Calculated properties

* anatase TiO2 supercell of 8 formula units with 2 P substituting for Ti and 2 N for O, lowest-energy configuration found, zero stress, space group P21, axes of the ideal anatase cell with a ≤ b: LDA (remark: the same calculation in PBEsol on the r2SCAN+rVV10 structure missed its lab check) ε∞ along a 6.00, ε∞ along b 6.00, ε∞ along c 5.30